[r2SCAN+D3(BJ)+SOC] VPd in P4/nmm, No. 129, (001) facet, t_film = 11.9 Å: surface energy = 2.27 J/m2
[GGA-PBEsol] cubic perovskite BaZrO₃, scandium-on-barium substitution, 1 in every 8 substituted: lattice constant a = 4.178 Å, change in volume per atom = -0.181 %
[GGA-PBEsol] Ba₂Au₄Ga₃Sn in P-4m2, No. 115, neutral barium vacancy, periodic cell with 30 atoms: density of states within about 0.4 eV of the Fermi level = 0.470 states/eV per atom
[HSE] Mo₃Se₄ in R-3, No. 148, tellurium-on-selenium substitution (3-fold site), 3.12% Te doping (remark: doubtful): calculated gap between filled and empty levels = 0.220 eV
[TM] CsNa₂TaS₄ in I-42m, No. 121, (100) facet, t_film = 14.4 Å: electron affinity = 3.45 eV
[HSE] YWO₄ in C2/c, No. 15: density of states within about 0.4 eV of the Fermi level = 0.185 states/eV per atom
[GGA-PBEsol] Ga₃N₂P in Imm2, No. 44, (100) facet, t_film = 5.1 Å: electron affinity = 4.36 eV
[r²SCAN] PtPd₃Ni₄ in I4/mmm, No. 139: volume = 13.0 Å³/atom
[PET-OMat-S (machine-learned potential)] ordered In₀.₆Al₀.₄N in R-3m, No. 166, neutral nitrogen vacancy (site 1 of 3), supercell size: 70 atoms, reference: pure elements: formation energy = 1.61 eV
[HISS] Ti₃Mo₃Al₂ in R32, No. 155, (10-10) facet, t_film = 6.1 Å: work function = 3.99 eV
[r²SCAN] LaRh2 in P63/mmc, (10-10) surface, 9.3 Å film: density of states within about 0.2 eV of the Fermi level = 0.864 states/eV per atom
[HSE06+D3(BJ)] Zr₂TaSe₅Te in Cm, No. 8: density of states within about 0.2 eV of the Fermi level = 0.276 states/eV per atom
[DFT-LDA] CaZrP₂ in R3m, No. 160, (11-20) facet, t_film = 9.4 Å: density of states within about 0.2 eV of the Fermi level = 0.253 states/eV per atom
[GGA-PBEsol] U₂Ir₂In in P4/mbm, No. 127: volume = 20.0 Å³/atom
[HSEsol] orthorhombic MnCoGe: calculated band gap = 0.00 eV
[r²SCAN] Mg₂TiAu₃ in P4/mmm, No. 123, (101) facet, t_film = 9.1 Å: work function = 3.86 eV
[r²SCAN] Ca₂CuFeO₃S, (100) slab, roughly 8 angstroms thick (remark: doubtful: the cell isn't fully relaxed): work function = 3.73 eV
[HSE12] Ca₂PdAu, (110) slab, roughly 10 angstroms thick: work function = 2.76 eV
[rVV10] CuC₄N₂H₄Cl₂ in C2/m, No. 12, two-dimensional (2D) nanosheet, thickness 1 layer: electron affinity = 5.08 eV
[r2SCAN+D3(BJ)-ATM] ordered ScAs₀.₂₅Sb₀.₇₅ in Cmmm, No. 65: density of states within about 0.4 eV of the Fermi level = 0.163 states/eV per atom
[vdW-DF3-opt2] Sc2HfPd3Ge3 in Amm2, neutral Ge-on-Sc antisite, 36-atom cell, from the pure elements (remark: doubtful: it includes the strain energy of another functional's geometry): formation energy = 3.22 eV
[HSE06+D3] HfTiS₂Se₂ in C2/m, No. 12: calculated band gap = 0.66 eV
[r2SCAN+SOC] 6R-TaS2 in R3m, Lu substituting for Ta (site 1 of 2), 1 in 8 (remark: doubtful: it includes the strain energy of another functional's geometry): substitution energy = -1.60 eV
[rVV10] InGa₅S₆ in P3m1, No. 156, germanium-on-indium substitution, 1 in every 4 substituted: substitution energy = 1.14 eV
[DSH] CuPN2 in I-42d, Sb substituting for P, 1 in 10: calculated widest gap near the Fermi level = 3.612 eV, calculated gap between filled and empty levels = 3.612 eV
[r²SCAN] Y₈CP₃Se₃ in R-3m, No. 166: density of states within about 0.4 eV of the Fermi level = 0.455 states/eV per atom
[EV93] ordered Zr₀.₅Ti₀.₅O₂ in P-42₁m, No. 113, (100) facet, t_film = 7.1 Å: ionization potential = 7.00 eV
[rVV10] Sc₄C₂F₃ in P-3m1, No. 164: formation energy = -2.19 eV/atom
[r2SCAN+rVV10] fergusonite LuTaO₄ in C2/c, No. 15, chromium-on-lutetium substitution, 1 in every 4 substituted: net spin moment of the cell = 3 μB, largest spin moment on one atom = 2.574 μB
[TASK] HfNH in F-43m, No. 216, (110) facet, t_film = 5.2 Å: electron affinity = 2.18 eV
[r²SCAN] KLaSiSe₄ in P2₁, No. 4, neutral lanthanum vacancy, periodic cell with 28 atoms: mean outward shift of the defect site's first shell of neighbours = -0.047 Å, largest shift of a host atom = 1.438 Å
[r²SCAN] MgMnSe₂O₈ in I-4m2, No. 119, neutral oxygen vacancy (site 2 of 2), periodic cell with 36 atoms: mean outward shift of the defect site's first shell of neighbours = -0.130 Å, largest shift of a host atom = 0.439 Å